DFT results

1. tetragonal Cr3Co4Si (space group I4/mmm, tetragonal): PET-OMat-S (machine-learned potential) isotropic shear modulus μ (Hill approximation) 111.6 GPa, Hill Young's modulus EH 283.4 GPa, C11 375.1 GPa, C12 72.77 GPa, C13 158.9 GPa, C33 316.5 GPa
2. Sr2IrAl2 (space group C2/m): MACE-MPA-0 (machine-learned potential) isotropic shear modulus μ (Hill approximation) 20.69 GPa, Hill Young's modulus EH 52.86 GPa, Poisson's ratio νH in the Hill approximation 0.278, longitudinal sound velocity vl (polycrystalline) 3.601 km s⁻¹, transverse acoustic velocity vT in polycrystalline form 1.998 km s⁻¹, Debye temperature derived from elastic moduli 220.8 K